First-principles data

formula	system	functional	remark	result
the reaction CH2C(CH2)NH2* → CH2C(CH2)NH* + H* on Si-terminated NiSi2(111)	-	harmonic transition-state theory on optB88-vdW//rev-vdW-DF2	the same calculation in rev-vdW-DF2 missed its lab check on barriers	base-10 logarithm of the forward reaction rate constant in s⁻¹ at 200 °C 6.5; base-10 logarithm of the forward reaction rate constant in s⁻¹ at 300 °C 7.6; base-10 logarithm of the forward reaction rate constant in s⁻¹ at 400 °C 8.4; 300 °C reverse rate constant per site at unit coverages, log10(k/s⁻¹) 4.1
gas-phase dissociative ionization e⁻ + SiMe3(iBu) → SiMe3⁺ + iBu + 2 e⁻	-	r²SCAN-D4//ωB97X-D3(BJ)	not checked against measurements	0 K thermochemical threshold energy 9.73 eV
H scission step BH2OC(CF3)(CHC(CF3)(O))* → BHOC(CF3)(CHC(CF3)(O))* + H* on the (111) facet of Cu	-	RPBE//rev-vdW-DF2	the reactant is unbound in this method, so this means little	intrinsic activation energy of the surface step, from the adsorbed reactant 0.42 eV
Zr-doped rocksalt Al0.75Sc0.25N with Zr on 6.25% of cation sites and charge-compensating cation vacancies on 2.08%	fully relaxed Al32Sc12Zr3N48 supercell, one special quasi-random structure	r²SCAN	not checked against measurements	unit-cell parameter a 4.224 Å
m-O2Zr	H interstitial paired with a F interstitial (H(i)–F(i)), charge +1, spin 1/2, about C1 symmetry, nucleus: Zr with 7 O at 2.07 to 2.24 Å, 2.19 Å from the atom with the most spin	PBEsol on HSE06 geometries	the isotropic part is numerically unsure by about 3 MHz; the isotropic part lacks core polarization	a_iso(⁹¹Zr) 9.23 MHz
clean (10-10)-oriented AlN surface	surface Al atom (bonded to 3 N, and to F of the adsorbate; 0.2 Å below the adsorbate-free surface's top heavy atom; one of 2 alike) beside intact adsorbed SiF4, coverage = 1.08/nm2	HSE06 ΔSCF on r²SCAN+rVV10 geometries	its lab check passed, but had no case like this; at best metastable, as a reacted form is lower	binding energy offset of the aluminum 2p3/2 photoemission peak from the substrate's own peak 0.97 eV
SiH4 adsorbed on amorphous HfO2 with 6.7 OH per nm²	coverage 0.84 per nm², intact	r²SCAN+rVV10	not checked against measurements; one small patch, and a learned potential made the glass	adsorption energy (negative if bound) -0.40 eV
Cl on O's site in amorphous InGaZnO4	at an O site originally bonded to Zn at 1.96 Å, In at 2.03 Å, In at 2.08 Å, Fermi level at the conduction band minimum, against ½Cl2 and ½O2	HSE06	a learned potential made the glass; not checked against measurements; one site in one model	E_form, charge state +1 1.40 eV
substitutional Ag at a lattice site 0.7 Å below the stepped Rh(211) surface	-	RPBE on rescaled rev-vdW-DF2 geometries	the same calculation in rev-vdW-DF2 missed its lab check on pure metals	E_sub (Ag replacing Rh, solid Ag and Rh as references) 0.12 eV; segregation energy relative to the equivalent site 4.5 Å below the surface (negative if this site is favored) -1.05 eV
H2O adsorbed on α-cristobalite SiO2(101) with 4.9 OCH3 per nm²	molecular adsorbate, areal density 0.61 nm⁻²	rev-vdW-DF2//r²SCAN+rVV10	not checked against measurements; at best metastable, as a reacted form is lower in r2SCAN+rVV10	adsorption energy (negative if bound) -0.38 eV
β-ZrF4(-111)	reaction ZrCl2* + 2 F* → Zr vacancy + ZrF2Cl2(g) at a top Zr atom (originally bonded to 6 F), 1.80 nm² cell	rev-vdW-DF2//r²SCAN+rVV10	not checked against measurements	desorption energy of the etching product 1.67 eV
rock-salt ZnO doped with 16.7 at.% Mg (cation basis)	fully relaxed Zn40Mg8O48 supercell, one special quasi-random structure	LDA	not checked against measurements	unit-cell parameter a 4.204 Å